Cu (No. 225), N_i–P_Cu defect pair, 108-site supercell, 3.34 Å apart, sharing 3 host neighbours, N beside 6 Cu by PBEsol on rescaled r²SCAN geometries (remark: not checked against measurements; may not be converged with the k-mesh) → E$_{bind}$ (> 0 attractive, < 0 repulsive) -0.052 eV